Computed values

At the r2SCAN+rVV10 shifted to the HSE06 gap level, CsPuGeTe3 [P21/m] shows a calculated onset above band gap of 0.31 eV, an onset of direct absorption at 10 per μm of 2.01 eV, a direct absorption at 589 nm of 9.3 per μm and an efficiency of an ideal solar cell 0.5 μm thick by direct absorption of 24.9 %.

At the r2SCAN+rVV10 level, Ge2AsS2 [#12] shows an interband ε2 (0.5 eV) of 4.6, an interband ε2 (0.75 eV) of 6.7, an interband ε2 (1 eV) of 5.3, an interband ε2 (1.25 eV) of 2.3, an interband ε2 (1.5 eV) of 5.8 and an interband ε2 (2 eV) of 9.1.

At the r²SCAN level, MgZr5In4 [#123] shows a reflectance (450 nm) of 47 %, a reflectance (550 nm) of 46 %, a reflectance (633 nm) of 47 % and a reflectance (650 nm) of 47 %.

According to r²SCAN, Co2RhPt9 [#123] has an energy of formation of -0.10 eV per atom.

According to r2SCAN+SOC, La2As4O9 [P-1] has a valence spin splitting of 0.00 meV, a valence spin splitting coefficient α of 0.00 eV Å, a conduction spin splitting of 0.00 meV and a conduction spin splitting coefficient α of 0.00 eV Å.

According to r²SCAN, Cs4Pa3Si4O17 [#12] has a mean Bader basin volume (Cs) of 36.4 Å³, a mean Bader basin volume (Pa) of 16.6 Å³, a mean Bader basin volume (Si) of 2.8 Å³ and a mean Bader basin volume (O) of 17.5 Å³.

At the r²SCAN level, Pd5Cu2Ag [I4/mmm] shows a permittivity at 633 nm (ε1) of -11 and a permittivity at 633 nm (ε2) of 17.

At the r²SCAN level, Ag2Au2Ga3 [C2/m] shows a states at the Fermi level of 0.24 per eV per atom.